Simulation summary

amorphous 3:2:1 indium-gallium-zinc oxide, O atom (bonded to 1 Ga and 2 Zn; 3.37 Å from the defect) at an O vacancy (charge +2; the missing O was bonded to 2 In, 1 Ga and 1 Zn; nearest metals In at 2.4 Å, In at 2.5 Å, Ga at 2.6 Å, Zn at 2.9 Å and Zn at 3.0 Å) / r²SCAN (remark: not checked against measurements; a learned potential made the glass; without the cell's charged background, about 0.2 eV higher per unit of positive charge; with the core hole its sign may differ) / initial-state O 1s binding-energy shift (relative to its element's mean in the defect-free film) -0.40 eV / initial-state O 1s binding-energy shift (relative to the same atom without the defect) 0.03 eV
amorphous In-Ga-Zn oxide (In:Ga:Zn = 1:1:4), Zn atom (bonded to 4 O; 3.37 Å from the defect) at interstitial H (charge -1; as a hydroxyl; nearest metals Zn at 2.5 Å, Zn at 2.5 Å, Zn at 2.5 Å, Zn at 2.8 Å and Ga at 3.2 Å) / LAK on r²SCAN geometries (remark: such values missed their lab check; a learned potential made the glass; it may ionize in a larger cell; metals trap two of the electrons, and in HSE06 such forms are almost never as stable as charge +1; the sign means little, as η is near 1) / quadrupole coupling C_Q of ⁶⁷Zn -21.6 MHz
amorphous oxide of In and Zn in the atomic ratio 1:3, Zn atom (bonded to 4 O; 3.88 Å from the defect) at an O vacancy holding one H (charge -1; as H on metal; the missing O was bonded to 1 In and 3 Zn; nearest metals Zn at 1.5 Å, Zn at 1.9 Å, In at 2.2 Å, Zn at 2.7 Å and Zn at 2.9 Å) / r²SCAN (remark: such values missed their lab check; a learned potential made the glass; it may ionize in a larger cell; metals trap two of the electrons, and in HSE06 such forms are almost never as stable as charge +1) / quadrupole coupling C_Q of ⁶⁷Zn 18.3 MHz / field-gradient asymmetry η 0.28
cubic RuSi (ruthenium monosilicide) (space group Pm-3m), [111] tensile test at a constant confining pressure of 8 GPa, other stresses relaxed, stress and strain measured from the hydrostatically compressed state / r²SCAN (remark: past the first instability in r2SCAN) / true tensile stress (at 10% tensile strain) 19.9 GPa / true tensile stress (at 12.5% tensile strain) 22.3 GPa / true tensile stress (at 15% tensile strain) 23.9 GPa / true tensile stress (at 17.5% tensile strain) 24.8 GPa / true tensile stress (at 20% tensile strain) 25.3 GPa / true tensile stress (at 22.5% tensile strain) 25.5 GPa
Hf-for-N substitution at one site 0.8 Å below the N-terminated epsilon-TaN(10-11) surface, Hf moves off-site on relaxation / rev-vdW-DF2 / height of Hf above the clean surface's top atoms 0.90 Å / displacement of Hf from the lattice site 1.85 Å / distance from Hf to the nearest N 2.05 Å / distance from Hf to the nearest Ta 2.84 Å / Bader charge of Hf 0.67 e / largest displacement of a host atom 0.24 Å
monoclinic β polymorph of Ga2O3 (C2/m) with Ga-site Ta doping (site fraction 4.17%, dopant density 1.6×10²¹/cm³), charge-neutral periodic doping, site bonded to 6 oxygen atoms, cell fixed to the undoped r2SCAN lattice, dopant site symmetry m, no spin-orbit interaction / TASK on r²SCAN geometries (remark: not checked against measurements; dopant states pin the Fermi level, so the carrier count is an estimate) / mean energy of the lowest majority-spin Ta d level in the conduction band (above the valence band edge) 5.38 eV / bottom of the lowest majority-spin Ta d level in the conduction band (above the valence band edge) 5.24 eV / top of the lowest majority-spin Ta d level in the conduction band (above the valence band edge) 5.59 eV / filling of the lowest majority-spin Ta d level in the conduction band 13 % / share on Ta of the lowest majority-spin Ta d level in the conduction band 73 %
aqueous acid attack by H3O⁺ on cluster-modeled InP (In(OH)2(H2O)-PH2) with hydrolytic In-P bond rupture, microsolvated by 2 additional H2O, c(etchant) = 1 mol/L, bond hydrolysis / ωB97M-V/SMD//B3LYP-D4 (remark: this method missed its lab check; the metal has fewer neighbors than in many solids, so may react far more easily than its film; the metal may hold too few waters; ωB97M-V's barriers on metals are below measured ones) / Gibbs energy barrier at 25 °C (largest rise from the reactants or any minimum reached first) 91.1 kJ/mol / log10 of the Eyring rate per bond in s⁻¹ (25 °C, 1 mol/L of etchant) -3.2
hydroxylated w-ZnO(0001) with a bridging OH coverage of 5.6 nm⁻², surface Zn atom (bonded to 4 O; 1.3 Å below the adsorbate-free surface's top heavy atom; one of 2 alike) beside reacted HCl (split into Cl (on Zn) and H (on O)), coverage 0.92 × 10¹⁴ cm⁻² / r²SCAN ΔSCF on r²SCAN+rVV10 geometries (remark: its lab check passed, but had no case like this; the slab has an unscreened polarization field; other products may be lower) / final-state (screening) part of the Zn 2p3/2 shift (relative to the substrate's own line) 0.19 eV
In diffusion along the Σ11 (113)[1-10] symmetric tilt grain boundary in fcc Ir / GGA-PBEsol (remark: the same calculation in r2SCAN missed its lab check) / energy of the substitutional In above the most stable state of In there 0.00 eV / energy of the pair of substitutional In and a vacancy on Ir sites above the most stable state of In there 0.77 eV
4H-carborundum, defect pair of a native C interstitial and S incorporated on the C sublattice (C_i–S_C), hexagonal C site, spin moment 0 μB in charge state +2 and 1 μB in charge state +1 / HSE06 (remark: it has rearranged away from the named sites; the pair isn't bound at some charges) / transition level above valence band (+2/+1) 1.26 eV / transition level below conduction band (+2/+1) 1.88 eV
aqueous cleavage of the Si-Si bond of SiF3-SiH2BH3⁻ (a cluster model of boron-doped silicon) by water, model with 3 extra explicit waters, reacting associatively in pure water / PBE0-D3(BJ)/SMD//B3LYP-D4 (remark: this method missed its lab check) / Gibbs energy of the reactant complex relative to the separated reactants (25 °C) 21.7 kJ/mol / Gibbs energy of the first transition state relative to the separated reactants (Si-O forms and 2 H transfers, 25 °C) 57.7 kJ/mol / Gibbs energy of the intermediate relative to the separated reactants (adduct, 25 °C) 40.2 kJ/mol / Gibbs energy of the second transition state relative to the separated reactants (Si-Si breaks and H transfer, 25 °C) 136.2 kJ/mol / Gibbs energy of the product complex relative to the separated reactants (25 °C) -62.5 kJ/mol
W (space group Im-3m), ordered alloy with Ca on 1 of 16 W sites, neutral W15Ca cell of symmetry Pm-3m, in tension along [100], other stresses relaxed / r²SCAN / true tensile stress (at 1% tensile strain) 3.62 GPa / true tensile stress (at 2.5% tensile strain) 8.59 GPa / true tensile stress (at 5% tensile strain) 15.8 GPa / true tensile stress (at 7.5% tensile strain) 21.4 GPa / true tensile stress (at 10% tensile strain) 24.9 GPa / true tensile stress (at 12.5% tensile strain) 27.0 GPa
an O vacancy near the interface of amorphous Hf0.5Zr0.5O2 on amorphous SiO2, 1.9 Å into the amorphous SiO2 from interface 1, total charge 0, reaction: Si-Si + H2 → Si-H + H-Si / r²SCAN (remark: one path at one site in one model; may include a change elsewhere in the stack; only H's modes are counted; not checked against measurements) / zero-point correction to the forward barrier (with hydrogen) 0.023 eV / zero-point correction to the forward barrier (with deuterium) 0.016 eV / zero-point correction to the reverse barrier (with hydrogen) -0.125 eV / zero-point correction to the reverse barrier (with deuterium) -0.088 eV / zero-point correction to the reaction energy (with hydrogen) 0.148 eV / zero-point correction to the reaction energy (with deuterium) 0.105 eV
cubic boron nitride, diffusion of B-site Sc via B vacancies, path: the lowest for long-range travel, charge -3 / r²SCAN (remark: not checked against measurements) / migration barrier 4.48 eV / migration volume (positive if pressure raises the barrier) 0.3 Å³ / slope of the migration barrier with tensile biaxial strain in the (001) plane (minimum over orientations) -145 meV/% / slope of the migration barrier with tensile biaxial strain in the (001) plane (maximum over orientations) 225 meV/% / slope of the migration barrier with tensile strain under uniaxial stress along [110] (minimum over orientations) -208 meV/% / slope of the migration barrier with tensile strain under uniaxial stress along [110] (maximum over orientations) 224 meV/%
gaseous SiH2(PH3), name: dihydrido(phosphine)silicon / binary-encounter-Bethe (BEB) theory on G0W0 levels//ωB97X-D3(BJ) (remark: not checked against measurements) / electron energy at the peak of the ionization cross section 54 eV
SrO-terminated tetragonal SrTiO3(001), hydroxylated with 3.3 μ2-OH (Sr–OH–Sr) and 3.3 lattice OH nm⁻², etch step *Sr + *OH + HF(g) + HF(g) → *Sr-F + HF(g) + H2O(g) (HF turning OH into H2O, with a second HF as the proton's relay, with its F going to Sr), 1.21 nm² surface cell / HSE06-D3(BJ)//r²SCAN+rVV10 (remark: not checked against measurements; a better way to the gas may need less; no saddle was found; other bonds change too; the surface is metastable, as it has a lower form) / overall barrier (largest rise from any state to a later one, desorption included) 2.82 eV
SiO2(101) (α-cristobalite, 4.9 single silanols/nm²), band of the rock of CH3 bonded to N (mixed with the antisymmetric N-C stretch of CH3 bonded to N; the 3rd highest in wavenumber of 3 such; 2 modes per cell) at the reacting site after the step Hf-O-H* + Hf(NMe2)4 → Hf-O-Hf(NMe2)3* + HNMe2 (earlier: HfCl4 binds at O-H and loses Cl as HCl, then H2O replaces the grafted group's Cl with OH, releasing HCl (three times)), cell area 1.6 nm² / rev-vdW-DF2 (remark: such values missed their lab check in r2SCAN+rVV10; the product may have lower forms) / harmonic wavenumber (intensity-weighted mean) 1037 cm-1
gas-phase protolysis TiCpCl3 + N2H4 → Ti(NH2NH)CpCl2 + HCl / transition-state theory with Eckart tunneling on PBE0-D3(BJ)//ωB97X-D3(BJ) (remark: the same calculation in ωB97M-V missed its lab check on rates; one step's saddle wasn't found in DFT) / log10 of the rate constant in cm³ molecule⁻¹ s⁻¹ (100 °C, high-pressure limit) -16.7 / log10 of the rate constant in cm³ molecule⁻¹ s⁻¹ (200 °C, high-pressure limit) -16.6 / log10 of the rate constant in cm³ molecule⁻¹ s⁻¹ (300 °C, high-pressure limit) -16.5 / log10 of the rate constant in cm³ molecule⁻¹ s⁻¹ (400 °C, high-pressure limit) -16.4
Sn segregated to the coincidence interface between Cu(111) and Mo(110), A = 1.11 nm² per solute, coincidence lattice of 10:8 surface meshes, azimuthal rotation 5.3°, Mo strained by 0.3% and -1.7% / r²SCAN (remark: not checked against measurements; an idealized interface, with no sites tried inside the Mo) / segregation energy from a substitutional site in bulk Cu (negative if bound) (most stable site) -0.40 eV
a 5-atom Zn cluster on Mo(110), lowest flat-lying form / r²SCAN+rVV10 / shortest Zn-Zn distance within the cluster 2.62 Å / shortest distance to a surface Mo atom 2.56 Å / net Bader charge on the cluster -0.61 e / net Hirshfeld spin moment on the cluster 0.0 μB / adhesion energy against the free cluster frozen in this shape (positive if bound) 9.88 eV
H3O⁺-assisted cleavage of the Si–Ge bond by HF in water for the Si(GeH3)3-GeH3 cluster model of SiGe, explicit solvation by 3 extra waters, 1 molar etchant in preassociated form, direct channel, not via an adduct / LC-ωPBE-D3(BJ)/SMD//B3LYP-D4 (remark: this method missed its lab check) / Gibbs energy of the reactant complex relative to the separated reactants (25 °C) 27.5 kJ/mol / Gibbs energy of the transition state relative to the separated reactants (Si-F forms, Si-Ge breaks and 3 H transfers, 25 °C) 163.5 kJ/mol / Gibbs energy of the product complex relative to the separated reactants (25 °C) -12.5 kJ/mol
defect complex of an oxygen vacancy and an added fluorine atom near the a-HfO2/a-SiO2 heterointerface, depth in a-HfO2 = 2.0 Å, relative to interface 1 / r²SCAN (remark: one site in one model; the defect moves or rebonds away from this site; a lower structure may be missing; not checked against measurements) / passivation reaction energy (negative if exothermic) exchanging atoms with F2 molecules (Fermi level at mid-gap of amorphous HfO2) -5.16 eV / passivation reaction energy (negative if exothermic) from HF, releasing 1/2 H2 (Fermi level at mid-gap of amorphous HfO2) -2.34 eV
Si(111) with a full OH monolayer on the surface Si atoms, after 7.8 nm⁻² of the OH have been replaced by Cl, 1.15 nm² surface cell / r²SCAN+rVV10 (remark: this method missed its lab check on level shifts) / highest occupied level of the slab's upper half (relative to vacuum) -5.92 eV / lowest unoccupied level of the slab's upper half (relative to vacuum) -4.73 eV
tetragonal Ta2Si (ditantalum silicide) (space group I4/mcm) / r²SCAN (remark: not checked against measurements) / bulk ballistic conductance per area at 300 K (along [1-1-1]) 0.457 ×10¹⁵ S/m²
the aqueous cleavage of the Ti-O bond of Ti(OH)3-OTi(OH)3 (a cluster model of TiO2) by F⁻, 4 further explicit waters, etchant at 1 mol/L, a path on which the metal first binds the new group / PBE0-D3(BJ)/SMD//B3LYP-D4 (remark: this method missed its lab check; includes the metal's uptake of water; the metal may hold too few waters; forms with a further bridge, which can be much lower, were left out) / Gibbs energy of the reactant complex relative to the separated reactants (25 °C) -6.3 kJ/mol / Gibbs energy of the first transition state relative to the separated reactants (Ti-F forms, 25 °C) 17.9 kJ/mol / Gibbs energy of the intermediate relative to the separated reactants (with the bond whole and a new group other than water on the metal, 25 °C) -6.4 kJ/mol / Gibbs energy of the second transition state relative to the separated reactants (Ti-O breaks, 25 °C) 35.8 kJ/mol / Gibbs energy of the product complex relative to the separated reactants (25 °C) 19.8 kJ/mol
β-Si3N4(0001) functionalized with 6.0 NH2 and 6.0 NH per square nanometer, reaction Al-N-H* + TiCl4 → Al-N-TiCl3* + HCl (next cycle's ligand exchange; following N-H* + AlMe3 → N-AlMe2* + CH4 and then N-AlMe2* + NH3 → N-AlMe(NH2)* + CH4 and then N-AlMe(NH2)* + NH3 → N-Al(NH2)2* + CH4; the grafted Al is bonded to one N and two NH2 of the surface), 1.50 nm² supercell / HSE06-D3(BJ)//r²SCAN+rVV10 (remark: r2SCAN+rVV10 missed its lab check on barriers) / activation barrier (from the adsorbed state) 1.09 eV / transition-state energy (relative to the separated reactants) -1.20 eV / reverse barrier (from the adsorbed products) 0.25 eV / overall barrier (largest rise from any state to a later one, desorption included) 1.16 eV
amorphous 1:1:2 indium-gallium-zinc oxide, mean spectrum of 8 random O atoms, quenched, defect-free, sample ID 6, 1 eV broadening applied, energy calibrant: measured ZnO peak / r²SCAN with half a core hole (remark: not checked against measurements; a learned potential made the glass) / peak cross-section of the O K-edge absorption (1st of 2 peaks) 1.01 Mb / peak cross-section of the O K-edge absorption (2nd of 2 peaks) 0.92 Mb
reaction Rh(CH2CHCHCH2)(Cp)* → Rh(CH2CHCHCH2)* + (Cp)* on Rh(111) precovered with 10.2 O per nm², surface cell area 1.57 nm² / rev-vdW-DF2 (remark: the saddle has no imaginary mode on a rigid slab) / Rh-C distance in the transition state (breaking bond) 3.46 Å / net Bader charge on the adsorbate in the transition state 0.74 e / zero-point correction to the forward barrier 0.00 eV
Ni2Si (space group Pnma), interstitial O next to a vacancy of Ni, vacancy on the 4c Ni site whose nearest neighbor is Si at 2.32 Å / r²SCAN (remark: not checked against measurements) / formation energy relative to that of O's most stable site (extreme Ni-rich limit, where a native defect costs no energy) 0.40 eV / formation energy relative to that of O's most stable site (extreme Si-rich limit, where a native defect costs no energy) 0.00 eV / formation energy relative to that of O's most stable site (chemical potentials midway between their two extremes) 0.00 eV
a single Ti adatom on Al(111) under 3% of biaxial compression / GGA-PBEsol (remark: the same calculation in r2SCAN+rVV10 missed its lab check on metal adatoms; functionals disagree on its spin) / adsorption energy from the free atom (negative if bound) -3.821 eV
gaseous AlPhCl, name: chloro(phenyl)aluminium / binary-encounter-Bethe (BEB) theory on G0W0 levels//ωB97X-D3(BJ) (remark: not checked against measurements) / total electron-impact ionization cross section at 70 eV 20.8 Å² / total electron-impact ionization cross section at 100 eV 19.8 Å² / total electron-impact ionization cross section at 200 eV 15.2 Å² / total electron-impact ionization cross section at 500 eV 8.71 Å² / total electron-impact ionization cross section at 1000 eV 5.23 Å²
2H-molybdenum(IV) telluride (space group P6_3/mmc), Be incorporated on the Mo sublattice (BeMo) / HSE06 (remark: a charge may not be stable) / highest stable charge 1 e